Calculated properties

crystal  symmetry  method  mean atomic volume [Å³/atom]
Nb6CN5  P-6m2  GGA-PBEsol  10.7